Simulation summary

Compound	Symmetry	Functional	Inverse effective permittivity 1/ε(∞) − 1/ε(0) for cooling by polar phonon emission
Lu2Se2S	Fddd	r²SCAN+rVV10	0.0888